Calculated properties

When Nd3ScO6 (R-3, No. 148) is calculated with r²SCAN shifted to the HSE06 gap, the n∞ is 1.96, the electronic part of the relative permittivity (εel) is 3.84, the n(589 nm) is 1.99, the static electronic birefringence is 0.012, the birefringence (λ = 589 nm) is 0.012 and the νd is 39.
We ran r²SCAN shifted to the HSE06 gap on AgH2F3 (C2/c) and found that its n∞ is 1.53, its electronic part of the relative permittivity (εel) is 2.34, its n(589 nm) is 1.54, its static electronic birefringence is 0.033, its birefringence (λ = 589 nm) is 0.033 and its νd is 67.